Q: What does r2SCAN ΔSCF give for a Zn atom (neighbours O at 1.91, 1.96, 2.00 and 2.29 Å; nearest metal Zn at 2.97 Å; 1.93 Å from the defect) at an O vacancy (charge +2; the missing O was bonded to 1 Ga and 2 Zn; nearest metals Zn at 1.9 Å, Zn at 2.0 Å, Ga at 2.2 Å, Zn at 3.3 Å and Ga at 3.5 Å) in a-InGaZnO4 (low density, 5.24 g/cc) (remark: not checked against measurements; a learned potential made the glass; without the cell's charged background, about 0.2 eV higher per unit of positive charge)?
A: The core-level Zn 2p binding-energy shift (relative to its element's mean in the defect-free film) is 0.52 eV.